Calculated properties

TASK run on O vacancy with 2 N in place of 2 O beside it near the interface of amorphous HfO2 on monolayer WS2, 1.1 Å into the amorphous HfO2 from interface 1 (remark: one site in one model; a metastable level in HSE06; involves a charge at which two N have bonded as N2 or its anion; a nearby site is lower; a lower state of another sort isn't counted; includes a wider rearrangement of the stack; the same calculation in HSE06 missed its lab check) finished: thermodynamic charge transition level ε(+3/+2) relative to the valence band maximum of monolayer WS₂ = 1.26 eV